Computed values

At the r²SCAN+rVV10 level, a (11-21) slab of lanthanum iridium boride (LaIr3B2) (P6/mmm) shows an E_vac − E_F of 4.02 eV.